Σ89 (994)[1-10] symmetric tilt grain boundary in bcc Ta; RPBE (remark: not checked against measurements; may depend on the cell's size); work of separation: 3.71 J/m²
Σ33 (225)[1-10] symmetric tilt grain boundary in rock-salt TiN; RPBE (remark: not checked against measurements); work of separation: 1.96 J/m²
Σ61 (650)[001] symmetric tilt grain boundary in fcc Cu; RPBE (remark: not checked against measurements; a lower structure may exist; may depend on the cell's size); work of separation: 2.36 J/m²
Σ13 (0001) twist grain boundary in hcp Ru; PBEsol (remark: not checked against measurements); work of separation: 4.86 J/m²